compound	space group	case	functional	remark	result
the reaction Cu(iPr-amd)* → Cu* + iPr-amd* on Cu(111)	-	iPr-amd: N,N'-diisopropylacetamidinate	rev-vdW-DF2	this method missed its lab check	activation energy (E$_{a}$) relative to the adsorbed reactant state 0.39 eV; transition-state energy referenced to the vapor-phase reactant -2.55 eV
cluster of 3 Sb atoms on the clean Ti termination of TiN(111)	-	most stable configuration found, no reaction with the surface	DFT (PBEsol)	the same calculation in r2SCAN+rVV10 missed its lab check; includes a change of the slab's own moment; the slab's magnetism may be an artefact	−E$_{form}$ per atom of the adsorbed cluster, relative to isolated adatoms (positive = stable) 0.06 eV; detachment energy of one atom to an isolated adatom 0.13 eV; E$_{b}$/n relative to isolated gas-phase atoms (positive = bound) 5.10 eV
the aqueous equilibrium [AsO2(OH)2]⁻ + C2H2O4 ⇌ [As(C2O4)(OH)4]⁻	-	ligand, in any protonation state: oxalate	PBE0-D3(BJ)/SMD//B3LYP-D4 with no outer waters	not checked against measurements, and ωB97M-V/SMD's mean absolute error on binding constants is 8.1 log units	log_10 K (25 °C) 4.7
β-gallium oxide	-	(V$_{O}$ + N$_{O}$) complex, charge-state-specific ground-state geometry	HSE06 hybrid DFT	not checked against measurements	relaxation volume for q = +1, E$_{F}$ at the VBM 7.3 Å^3; relaxation volume of the defect with charge +1, electron chemical potential at the CBM 14.7 Å^3; sensitivity of the defect formation energy to biaxial tensile strain in the (001) plane, charge state +1, electron chemical potential at the VBM -71 meV/%; strain coefficient of the formation energy for uniaxial stress along [100], tension positive, charge state q = +1, E$_{F}$ = VBM -4 meV/%
a-In-Ga-O (cation ratio In:Ga = 1:1)	-	Ga atom (neighbours O at 1.84, 1.88, 1.88 and 1.90 Å; nearest metal Ga at 3.07 Å; 4.72 Å from the defect) at an O vacancy (charge +1; the missing O was bonded to 3 Ga; nearest metals Ga at 1.8 Å, Ga at 2.5 Å, Ga at 2.7 Å, In at 3.0 Å and Ga at 3.3 Å)	r2SCAN meta-GGA	a learned potential made the glass; it may ionize in a larger cell; this form is never the stable one in HSE06	N$_{s}$↑ − N$_{s}$↓ in the atom's PAW sphere 0.008 electrons; on-site p spin magnetisation within the PAW radius 0.004 electrons; spin-up minus spin-down d occupation in the atom's PAW sphere 0.001 electrons
YAl3N4	Cm	Ta on Al's site, an ordered alloy, on the 2a site with 4 N neighbours at a mean 1.95 Å, with the pure elements as reservoirs	rev-vdW-DF2 with HSE06 band edges	not checked against measurements	midgap formation energy 0.33 eV; ground-state defect charge for E$_{F}$ − E$_{V}$ = E$_{g}$/2 2 e
electron-impact cracking of SnCl$_{2}$(NH$_{2}$)$_{2}$ gas to SnCl$_{2}$(NH$_{2}$)⁺ + NH$_{2}$ + 2e⁻	-	-	PBE0-D3(BJ)//ωB97X-D3(BJ)	not checked against measurements	reaction threshold energy from thermochemistry at 0 K 10.93 eV
the gas-phase ion-pair formation e⁻ + RhHCl → RhCl⁺ + H⁻ + e⁻	-	-	r²SCAN-D4//ωB97X-D3(BJ)	not checked against measurements	reaction threshold energy from thermochemistry at 0 K 10.77 eV